When lanthanum sodium bismuth sulfide (LaNa₂BiS₄) [P2/m] is calculated with HSE, the computed band gap is 2.57 eV. We ran r2SCAN+rVV10 on ZrMoSi [Pnma] and found that its density of states within about 0.4 eV of the Fermi level is 0.433 states/eV per atom. We ran GGA-PBEsol on intermetallic Ti₃NbCo₂ [P4/mmm] (remark: without LO-TO splitting) and found that its highest zone-center phonon is 323 cm-1. We ran r²SCAN on In7NP3As3 [R3m] and found that its density is 5.309 g/cm³, its mean distance to the nearest neighbour is 2.497 Å, its lattice constant a is 4.152 Å, its lattice constant c is 71.36 Å and its mean distance from the In site to its first shell of neighbours is 2.542 Å. When C₁₆H₁₁BrO [P2₁/c] (at 1 GPa) is calculated with TASK, the hole mass (harmonic mean over directions) is 3.873 m_e. We ran r²SCAN on intermetallic W₂Co₂NiRh [C2] (-0.8% biaxial strain in the (001) plane) and found that its longest distance from Co to its first shell of neighbours is 2.691 Å and its strain normal to the (001) plane is 0.565 %. When lead cadmium fluoride (PbCdF₄) [P4/mmm] is calculated with r²SCAN, the hole mass (harmonic mean over directions) is 2.291 m_e, the shear modulus (Hill average) is 27.46 GPa, the Young's modulus (Hill average) is 75.09 GPa, the Poisson's ratio (Hill average) is 0.367 and the longitudinal speed of sound in a polycrystal is 4.241 km/s. When intermetallic Ti₆Fe₂Co₃Ir [I4mm] (-4.5% biaxial strain in the (110) plane) is calculated with GGA-PBEsol, the volume is 12.6 Å³/atom.